Simulation summary

1. CNOs4Tc4 in P-6m2, No. 187: PBEsol B0 402 GPa
2. Al5CuW8 in P4/mmm, No. 123: r2SCAN B0 212 GPa
3. Ba2Zn5O7 in Cmc21: r2SCAN B0 108 GPa
4. AlInS2 in Cc, No. 9: r2SCAN+rVV10 B0 25 GPa